First-principles data

compound, symmetry, system, method, remark, work function [eV]
tetragonal LaCu2InGe, P4/nmm, "(100) face, 8.5 Å film", GAM, -, 3.7
L12 VCo3, -, "(111) face, 8.0 Å film", DFT-PBEsol, doubtful, 5.2
Ba2Ag2Sn, -, "(010) slab, about 13 Å thick (on the ordered crystal's own axes), with Au for the outermost Ag", DFT-r2SCAN, -, 2.8
cubic FeRh2In, Fm-3m, "(110) face, 6.5 Å film", r2SCAN+rVV10, -, 4.6
MgTiCuIn, -, "(110) film, about 11 Å thick", HSEsol, -, 4.1
tetragonal Y5RhAu4, P4/mmm, "(110) face, 7.5 Å film", DFT-r2SCAN, -, 3.3
tetragonal Zr3Au2In, P4/mmm, "(101) face, 12.0 Å film", DFT-PBEsol, -, 4.0
BaPd2SnSb, P21/m, "(010) surface, 9.3 Å film", WC, -, 3.6
ScNiAl2, Cmcm, "(001) surface, 10.0 Å film", r2SCAN+rVV10, -, 4.1
beta-SbO2, -, "(001) face, 6.5 Å film", GAM, -, 4.9
orthorhombic PdZn5, Cmmm, "(010) face, 5.8 Å film", DFT-PBEsol, -, 4.4
orthorhombic WInO4, Cmmm, "(010) face, 10.5 Å film", DFT-PBEsol, -, 4.4
tetragonal Si2C, I-4m2, "(100) face, 6.5 Å film", r2SCAN+rVV10, "doubtful: the k-mesh, or the interpolation on it, may be too coarse", 4.6
orthorhombic BaIrIn2, Cmcm, "(001) face, 8.1 Å film", DFT-PBEsol, -, 3.6
Sc2Au6In, C2/m, "(100) surface, 8.7 Å film", DFT-PBEsol, -, 3.9
Ag7Cu2, P-1, "(100) surface, 14.4 Å film", DFT-r2SCAN, doubtful: a label or description may not fit the structure that was computed, 4.1
cubic ScPtPdIn, F-43m, "(110) face, 6.9 Å film", r2SCAN+SOC, -, 4.2
Pu, Fddd, "(010) surface, 4.1 Å film", optB86b-vdW, -, 3.5
monoclinic Fe3Pt4Ni2, C2/m, "(100) face, 7.8 Å film", DFT-HSE06, -, 4.3
tetragonal BaMg3La2, P4/mmm, "(101) face, 11.4 Å film", r2SCAN+D3(BJ), -, 2.8
La4GeP2, Cmcm, "(110) surface, 8.1 Å film", DFT (LDA), -, 2.6
HfIr2In, I4/mmm, "(100) surface, 6.4 Å film", optB88-vdW, -, 4.5
MgZrNi2, -, "(010) slab, about 10 Å thick (on the ordered crystal's own axes)", BEEF-vdW, -, 4.0
hexagonal Fe3As, P63/mmc, "(0001) face, 6.3 Å film", BEEF-vdW, -, 4.7